Computed values

Calculations on trigonal cobalt aluminum telluride (CoAl₂Te₄) (P3̄m1) with r2SCAN+rVV10 yield a density of 5.26 g/cm3, an energy above the convex hull of competing phases of 75 meV atom⁻¹, an atomization energy per atom of 3.56 eV atom⁻¹ and an electronic density of states at the Fermi level N(E_F) of 0.17 per eV per atom.
With r2SCAN+rVV10, we obtain for orthorhombic CuAsSe (Pnma) a B_0 of 72 GPa.